Calculated properties

| crystal | case | theory | remark | mean ICOHP of the intact Pd–Pd back bonds before modification, for surface Pd bonded to 2 H of the added atoms [eV] | mean ICOHP of the intact Pd–Pd back bonds after modification, for surface Pd bonded to 2 added H [eV] |
|---|---|---|---|---|---|
| palladium (111) surface, bare before adsorption, with 11.4 × 10¹⁴ H atoms/cm² adsorbed | simulation cell with a 0.79 nm² cross-section parallel to the surface | r2SCAN+rVV10 | from a provisional projection; r2SCAN+rVV10's magnetism here may be an artefact | -0.91 | -0.77 |